Simulation summary

compound & space group & case & functional & result \\
\hline
orthorhombic InSr3P3 & Pnma & - & an optimally tuned hybrid with spin-orbit coupling & computed band gap 1.7 eV \\
calcite-type GaBO3 & R-3c & ion: H, by: interstitial, directions: 1 & HSE06 (on a learned potential's structures, which DFT didn't relax again where its forces were small, with any size correction from that potential's own relaxations, and in HSE06's lattice) & migration barrier for interstitial H along the easiest path, by HSE06 0.74 eV \\